Simulation summary

IrAl2 in Cmcm | PBEsol | mean atomic volume 15.1 Å³ per atom
monoclinic InTeI in C2/m, No. 12, neutral Te<sub>I</sub>, periodic cell with 36 atoms | v2-sregTM | total spin magnetic moment of the cell 1.065 μ_B | largest atomic spin magnetic moment 0.433 μ_B
Cs3RbAu2P2 in Pm | HSE06 | lattice constant a 6.544 angstrom | b-axis length 6.725 angstrom | unit-cell edge length c 6.728 angstrom | crystallographic density D<sub>x</sub> 5.594 g/cc | average nearest-neighbour interatomic distance 3.009 angstrom | average distance from Rb to its 15 nearest neighbors 3.954 angstrom
tetragonal CuNa<sub>5</sub>O<sub>2</sub>Te in P4/mmm, No. 123, I<sub>Te</sub>, site fraction 1/4 | HSE06 (remark: doubtful: it includes the strain energy of another functional's geometry) | substitution energy E<sub>sub</sub> 0.77 eV
monoclinic Ag<sub>3</sub>Pt<sub>2</sub> in P2/m, No. 10 | PBEsol | density of states within about 0.4 eV of the Fermi energy 0.497 states/eV per atom
InGaTe2 in P-3m1, sheet, 1 layer | LDA (remark: doubtful) | electron affinity (EA) 4.37 eV
cubic CoFeVTi in F-43m, No. 216 | BEEF-vdW (remark: doubtful: it includes the strain energy of another functional's geometry) | E<sub>f</sub> -0.23 eV atom⁻¹
Ba4Mg3Ag in P4/mmm, (110) surface, 14.8 Å film | HSE06 | density of states within about 0.2 eV of the Fermi energy 0.810 states/eV per atom